Computed values

## CdAs4 (space group P21/c), Pb substituting for As (4-fold site), 1 in 24
hybrid DFT (HSE06) results
density of states N(E) averaged over approximately EF ± 0.4 eV: 0.091 states/eV per atom

## La2CoPd3Ge4 (space group P4mm), Y substituting for La (18-fold site), 1 in 8
DFT (r2SCAN) results
density of states N(E) averaged over approximately EF ± 0.4 eV: 0.606 states/eV per atom

## Ba2ZnGa4Ge3 (space group P-4m2), neutral Ba vacancy, 30-atom cell
DFT (r2SCAN) results
density of states N(E) averaged over approximately EF ± 0.4 eV: 0.299 states/eV per atom

## Bi4Se2S (space group R-3m)
vdW-DF2 results
density of states N(E) averaged over approximately EF ± 0.4 eV: 0.156 states/eV per atom

## orthorhombic RuRh₅Al₆ (space group Immm)
DFT (PBEsol) results
density of states N(E) averaged over approximately EF ± 0.4 eV: 0.175 states/eV per atom

## Zr3Co8Zn (space group Cm), neutral Co-on-Zr antisite (next to 12 Co and 4 Zr), 36-atom cell
DFT (r2SCAN) results
density of states N(E) averaged over approximately EF ± 0.4 eV: 0.865 states/eV per atom
spin polarisation of the electronic states near the Fermi level: -42.77 %
total spin moment ms of the cell: 32.4 μ_B
largest atomic spin magnetic moment: 1.794 μ_B

## 4H-niobium diselenide, substitutional Te impurity at the Se site (site 1 of 4), 12.5% Te substitution
DFT (PBEsol) results
density of states N(E) averaged over approximately EF ± 0.4 eV: 0.770 states/eV per atom

## tetragonal Sr₂MgCu₃As₄ (space group P4̄m2), substitutional Al impurity at the As site (site 2 of 3), 1-in-16 replacement
HSE12 results
density of states N(E) averaged over approximately EF ± 0.4 eV: 0.127 states/eV per atom